Computed values

Formula	Symmetry	Functional	Result	observed
Ba6 O15 Ti4	Pmma, #51	r2SCAN+rVV10	ρ_calc 6.02 g/cc; atomization energy per atom 6.31 eV/atom	-
As2 S7	Imm2, #44	r2SCAN+rVV10	ρ_calc 2.67 g/cc; E_compound − E_competing phases 54 meV/atom; atomization energy per atom 3.12 eV/atom	-
lead copper oxide PbCu2O4	P4/mnc, #128	r2SCAN+U	ρ_calc 6.68 g/cc; E_compound − E_competing phases 199 meV/atom	-
mercury nickel fluoride HgNiF6	R-3, #148	r2SCAN+rVV10	ρ_calc 6.38 g/cc; E_compound − E_competing phases -81 meV/atom; atomization energy per atom 3.10 eV/atom	-
C1 Li1 Si1	P-3m1, #164	DFT (r2SCAN)	ρ_calc 2.08 g/cc; E_compound − E_competing phases 112 meV/atom; atomization energy per atom 4.76 eV/atom; total DOS at the Fermi energy 0.02 per eV per atom	-
ScPt4Al intermetallic	Cmcm, #63	DFT (r2SCAN)	ρ_calc 15.23 g/cc; E_compound − E_competing phases 93 meV/atom; atomization energy per atom 6.10 eV/atom; total DOS at the Fermi energy 0.35 per eV per atom	-
half-Heusler MgNiSb	F-43m	hybrid DFT (HSE06)	ρ_calc 6.23 g/cc; E_compound − E_competing phases -37 meV/atom	-
tungsten carbide W3C2	P6_3/mmc, #194	DFT (r2SCAN)	ρ_calc 16.38 g/cc; total DOS at the Fermi energy 0.283 per eV per atom	-
lithium indium selenide LiInSe2	I4_1/amd, #141	DFT (r2SCAN)	ρ_calc 5.27 g/cc; E_compound − E_competing phases 103 meV/atom; atomization energy per atom 3.21 eV/atom	LiInSe2 (orthorhombic, Pna21): density 4.47 g/cm³
Li2 Mo16 O56 Ru1 Zn5	P1, #1	DFT (r2SCAN)	ρ_calc 3.32 g/cc; atomization energy per atom 5.27 eV/atom	-
F2 Se1 Zn2	P-4m2, #115	r2SCAN+rVV10	ρ_calc 4.08 g/cc; atomization energy per atom 3.17 eV/atom	-
Y7Ir6 intermetallic	I4/mmm, #139	DFT (r2SCAN)	ρ_calc 10.64 g/cc; E_compound − E_competing phases 40 meV/atom; atomization energy per atom 6.33 eV/atom; total DOS at the Fermi energy 0.40 per eV per atom	-
barium strontium ytterbium sulfide Ba2Sr6YbS9	P-31m, #162	r2SCANh	ρ_calc 4.13 g/cc; E_compound − E_competing phases 28 meV/atom	-
Bi6TaO12	R-3	DFT (r2SCAN)	ρ_calc 9.27 g/cc; E_compound − E_competing phases 48 meV/atom; atomization energy per atom 4.51 eV/atom; total DOS at the Fermi energy 0.49 per eV per atom	-
potassium gallium tungsten nitride K3GaWN4	Pnna, #52	DFT (PBEsol)	ρ_calc 4.28 g/cc; E_compound − E_competing phases 115 meV/atom	-
Ag17PdF9	P3m1	DFT (r2SCAN)	ρ_calc 8.82 g/cc; E_compound − E_competing phases 12 meV/atom; atomization energy per atom 3.07 eV/atom; total DOS at the Fermi energy 0.13 per eV per atom	-
rubidium hafnium tantalum nitride RbHf2TaN4	P-6m2, #187	r2SCAN+rVV10	ρ_calc 10.78 g/cc; E_compound − E_competing phases 43 meV/atom; atomization energy per atom 6.75 eV/atom	-
cesium antimonide CsSb	Cmcm, #63	HSE06+D3	ρ_calc 4.93 g/cc; E_compound − E_competing phases 31 meV/atom	CsSb (P212121): density 4.58 g/cm³ (X-ray)
copper scandium zirconium nitride CuSc7Zr8N16	I4/mmm, #139	DFT (r2SCAN)	ρ_calc 5.93 g/cc; E_compound − E_competing phases 38 meV/atom; atomization energy per atom 6.77 eV/atom; total DOS at the Fermi energy 0.16 per eV per atom	-
Al1 Ca1 Gd2 Mg1 N1 O11 Si3	F222, #22	DFT (r2SCAN)	ρ_calc 5.15 g/cc; E_compound − E_competing phases 46 meV/atom; atomization energy per atom 6.44 eV/atom	-
B6 In2 N2 Sn1 Ti7	P3m1, #156	DFT (r2SCAN)	ρ_calc 5.99 g/cc; E_compound − E_competing phases 37 meV/atom; atomization energy per atom 5.92 eV/atom; total DOS at the Fermi energy 0.28 per eV per atom	-
B2 C2 Ca1	P4/mbm, #127	DFT (r2SCAN)	ρ_calc 2.67 g/cc; atomization energy per atom 6.35 eV/atom; total DOS at the Fermi energy 0.109 per eV per atom	-
bismuth titanium oxide Bi8Ti16O43	P1, #1	DFT (r2SCAN)	ρ_calc 6.20 g/cc; E_compound − E_competing phases 21 meV/atom; atomization energy per atom 5.94 eV/atom	-
Ge1 N7 Sc7	P4/mmm, #123	DFT (r2SCAN)	ρ_calc 4.44 g/cc; atomization energy per atom 6.29 eV/atom; total DOS at the Fermi energy 0.076 per eV per atom	-
Co4(H2PO3)(H3PO2)(H2PO2)2Cl5·3H2O	P1	r2SCAN+U+rVV10	ρ_calc 2.67 g/cc; E_compound − E_competing phases 27 meV/atom	-
N2 O3 Zr3	P-1, #2	DFT (r2SCAN)	ρ_calc 5.11 g/cc; E_compound − E_competing phases 28 meV/atom; atomization energy per atom 7.27 eV/atom	-
Ba1 La1 S1 Sb1 Sc2 Si1 Th1	P4/nmm, #129	DFT (r2SCAN)	ρ_calc 5.77 g/cc; atomization energy per atom 4.97 eV/atom; total DOS at the Fermi energy 0.548 per eV per atom	-
K2GeSe3	P21/c	r2SCAN+rVV10	ρ_calc 3.44 g/cc; E_compound − E_competing phases 8 meV/atom; atomization energy per atom 3.34 eV/atom	K2GeSe3 (triclinic, P-1): density 3.48 g/cm³ (directly measured density)
orthorhombic InS	-	r2SCAN+rVV10	ρ_calc 5.13 g/cc; E_compound − E_competing phases -35 meV/atom; atomization energy per atom 3.55 eV/atom	density 5.2 g/cm³ (orthorhombic, 298 K)
potassium iridium germanide K2Ir3Ge3	Cmcm, #63	DFT (r2SCAN)	ρ_calc 7.95 g/cc; E_compound − E_competing phases 65 meV/atom; atomization energy per atom 4.64 eV/atom; total DOS at the Fermi energy 0.36 per eV per atom	-
Al12 Ba7 K1 Mg1 O24 Sb1	R3m, #160	DFT (r2SCAN)	ρ_calc 3.42 g/cc; atomization energy per atom 5.91 eV/atom	-
TiAg2Au	P4/nmm	DFT (r2SCAN)	ρ_calc 11.18 g/cc; E_compound − E_competing phases 49 meV/atom; atomization energy per atom 3.65 eV/atom; total DOS at the Fermi energy 0.38 per eV per atom	-